LuScMn2Ru2Si2Ge2 (C222), 1 + 1 superlattice
functional: r2SCAN
average distance from Ge to its 5 nearest neighbors: 2.437 angstrom